Nd1 O6 Ta1 Ti1 [Pna2$_{1}$, no. 33]
functional: r2SCAN
remark: without LO-TO splitting
top optical phonon: 855 cm-1